Calculated properties

LaInSiSn in Pmmm, on the lattice of LaInGaSn
functional: SCAN+rVV10
near-Fermi-level density of states (DOS, window half-width ≈ 0.2 eV): 0.482 states/eV per atom

trigonal Al2 S3 in P3m1, in the unit cell of Al2Se3
functional: DD-RSH-CAM
calculated min. direct gap: 3.927 eV
measured: unstrained Al2 S3 (α, P61): band gap = 4.1 eV (300 K)